First-principles data

With r2SCAN-D4//ωB97X-D3(BJ), we obtain for the gas-phase dissociative ionization e⁻ + MoO2Cl2(SMe2) → MoOCl2(SMe2) + O⁺ + 2 e⁻ (remark: not checked against measurements; a ground state's spin is unsure) a thermodynamic threshold energy at 0 K of 19.60 eV.